DFT results

| Formula | Symmetry | Theory | Minimum Mo–O interatomic distance [angstrom] | Minimum Ga–O interatomic distance [angstrom] | Minimum Cu–O interatomic distance [angstrom] |
|---|---|---|---|---|---|
| CuGaMo2O8 | C2/c | r2SCAN meta-GGA | 1.79 | 1.92 | 2.05 |